compound	symmetry	case	method	IP [eV]
CsLiCdO2	P-1, No. 2	(010) surface plane, film thickness 11.2 Å	GGA-PBEsol	3.78
CsBC2F8	P21/m, No. 11	(010) surface plane, film thickness 7.5 Å	N12	7.60
HRhS2	-	sheet	r²SCAN	5.72
Cs2MgCl4	I4/mmm, No. 139	(100) surface plane, film thickness 7.6 Å	MVS	6.02
CaO2	Pna21, No. 33	(010) surface plane, film thickness 3.6 Å	SCAN	5.51
MgCdZnSe3	P3m1	(11-20) surface, 10.4 Å film	TASK	6.10
Li2PbF6	P-31m, No. 162	(11-20) surface plane, film thickness 10.1 Å	LDA	7.78
CsK2Br3	Immm, No. 71	(010) surface plane, film thickness 3.4 Å	HISS	6.91
CaLaPTe	R3m, No. 160	(11-20) surface plane, film thickness 6.5 Å	LDA	3.89
CsBiSTe	R3m	(11-20) surface, 10.9 Å film	HSE	4.36
MgHN	Ama2, No. 40	(110) surface plane, film thickness 8.8 Å	LAK	4.88
ordered Sc0.5In0.25Al0.25N	P4mm, No. 99	(110) surface plane, film thickness 6.7 Å	r²SCAN+D3(BJ)	3.88
Mg3N2	P63/mmc, No. 194	(10-10) surface plane, film thickness 12.0 Å	TASK	2.79
ScInSe2	R3m, No. 160	(11-20) surface plane, film thickness 7.6 Å	MVS	4.78
SrMg2P2	P-3m1, No. 164	(11-20) surface plane, film thickness 6.4 Å	mBEEF	4.42
CdHg2S3	Imm2	(100) surface, 4.1 Å film	WC	5.71